Simulation summary

Task: estimate the DFT (r2SCAN) result for sulvanite-type Cu3TaS4 [P-43m].
Answer: minimum tantalum–sulfur bond distance d_min 2.31 angstrom and minimum copper–sulfur bond distance d_min 2.36 angstrom

Q: What does r2SCAN+rVV10 give for Ca3SnTe4 [Cmmm]?
A: The minimum calcium–tellurium bond distance d_min is 3.18 angstrom and the minimum tin–tellurium bond distance d_min is 3.18 angstrom.

Q: What does DFT (r2SCAN) give for Na3CeSm2S6 [C2/m]?
A: The minimum samarium–sulfur bond distance d_min is 2.81 angstrom, the minimum cerium–sulfur bond distance d_min is 2.85 angstrom and the minimum sodium–sulfur bond distance d_min is 2.93 angstrom.

Task: estimate the r2SCAN+rVV10 result for tetragonal Cs₂GeI₂Br₄ [#139].
Answer: minimum germanium–bromine bond distance d_min 2.52 angstrom, minimum germanium–iodine bond distance d_min 2.72 angstrom and minimum cesium–bromine bond distance d_min 3.83 angstrom

Task: estimate the DFT (r2SCAN) result for orthorhombic HfCrB₄ [#65].
Answer: smallest boron–boron separation d_min 1.70 angstrom, minimum chromium–boron bond distance d_min 2.20 angstrom and minimum hafnium–boron bond distance d_min 2.50 angstrom

Task: estimate the DFT (r2SCAN) result for PdPtS2 [Pmna].
Answer: minimum platinum–sulfur bond distance d_min 2.32 angstrom and minimum palladium–sulfur bond distance d_min 2.33 angstrom

Task: estimate the DFT (r2SCAN) result for tetragonal ScPd₉Te₂ [#123].
Answer: smallest palladium–palladium separation d_min 2.80 angstrom, minimum scandium–palladium bond distance d_min 2.80 angstrom and minimum palladium–tellurium bond distance d_min 2.84 angstrom

Q: What does DFT (r2SCAN) give for LaPt3Ga6 [P21/m]?
A: The minimum platinum–gallium bond distance d_min is 2.50 angstrom, the smallest gallium–gallium separation d_min is 2.60 angstrom and the minimum lanthanum–gallium bond distance d_min is 3.11 angstrom.

Q: What does r2SCAN+rVV10 give for orthorhombic GeSbS [#52]?
A: The minimum germanium–sulfur bond distance d_min is 2.24 angstrom and the minimum germanium–antimony bond distance d_min is 2.64 angstrom.

Q: What does DFT (r2SCAN) give for tetragonal Ti₆RhCu [#139]?
A: The minimum titanium–copper bond distance d_min is 2.67 angstrom, the minimum titanium–rhodium bond distance d_min is 2.67 angstrom and the smallest titanium–titanium separation d_min is 2.82 angstrom.

Q: What does r2SCAN+rVV10 give for Cs4PbCd3Cl12 [Im-3m]?
A: The minimum cadmium–chlorine bond distance d_min is 2.54 angstrom, the minimum lead–chlorine bond distance d_min is 2.78 angstrom and the minimum cesium–chlorine bond distance d_min is 3.76 angstrom.

Task: estimate the DFT (r2SCAN) result for Ni12IrGe3 [P4/mmm].
Answer: minimum nickel–germanium bond distance d_min 2.49 angstrom, smallest nickel–nickel separation d_min 2.50 angstrom and minimum nickel–iridium bond distance d_min 2.51 angstrom

Q: What does DFT (r2SCAN) give for hexagonal BaPtS₃ [#194]?
A: The minimum platinum–sulfur bond distance d_min is 2.40 angstrom and the minimum barium–sulfur bond distance d_min is 3.34 angstrom.

Task: estimate the DFT (r2SCAN) result for orthorhombic Sc₃Au [#62].
Answer: minimum scandium–gold bond distance d_min 2.66 angstrom

Task: estimate the DFT (r2SCAN) result for monoclinic Y₄Ga₂S [#12].
Answer: smallest gallium–gallium separation d_min 2.64 angstrom and minimum yttrium–sulfur bond distance d_min 2.73 angstrom

Task: estimate the r2SCAN+rVV10 result for PtC2N2H8Cl2 [P-1].
Answer: minimum nitrogen–hydrogen bond distance d_min 1.02 angstrom, minimum hydrogen–carbon bond distance d_min 1.09 angstrom, minimum nitrogen–platinum bond distance d_min 2.04 angstrom and minimum platinum–chlorine bond distance d_min 2.33 angstrom

Q: What does DFT (r2SCAN) give for orthorhombic Au₂S [#63]?
A: The minimum gold–sulfur bond distance d_min is 2.32 angstrom.

Task: estimate the DFT (r2SCAN) result for monoclinic TlRhF₅ [#15].
Answer: minimum rhodium–fluorine bond distance d_min 1.89 angstrom and minimum thallium–fluorine bond distance d_min 2.64 angstrom

Q: What does DFT (r2SCAN) give for cubic TiTaVIr [#216]?
A: The minimum tantalum–vanadium bond distance d_min is 2.71 angstrom, the minimum titanium–iridium bond distance d_min is 2.71 angstrom and the minimum titanium–vanadium bond distance d_min is 2.71 angstrom.

Task: estimate the r2SCAN+rVV10 result for C7H9NOS [P21/c].
Answer: minimum hydrogen–nitrogen bond distance d_min 1.02 angstrom, minimum carbon–hydrogen bond distance d_min 1.08 angstrom, smallest carbon–carbon separation d_min 1.39 angstrom and minimum oxygen–sulfur bond distance d_min 1.51 angstrom

Task: estimate the DFT (r2SCAN) result for cubic Sc₁₂Ni₆Bi [#204].
Answer: smallest nickel–nickel separation d_min 2.37 angstrom, minimum scandium–nickel bond distance d_min 2.41 angstrom and minimum scandium–bismuth bond distance d_min 3.24 angstrom

Task: estimate the DFT (r2SCAN) result for rhombohedral FeCo₄Ga₃ [#166].
Answer: minimum cobalt–gallium bond distance d_min 2.43 angstrom and minimum iron–cobalt bond distance d_min 2.47 angstrom

Task: estimate the DFT (r2SCAN) result for triclinic Na₄Cr₃UO₁₄ [#2].
Answer: minimum chromium–oxygen bond distance d_min 1.61 angstrom, minimum uranium–oxygen bond distance d_min 1.80 angstrom and minimum sodium–oxygen bond distance d_min 2.31 angstrom

Task: estimate the DFT (r2SCAN) result for Mn2RuPt9 [P4/mmm].
Answer: minimum manganese–platinum bond distance d_min 2.75 angstrom, smallest platinum–platinum separation d_min 2.77 angstrom and minimum ruthenium–platinum bond distance d_min 2.77 angstrom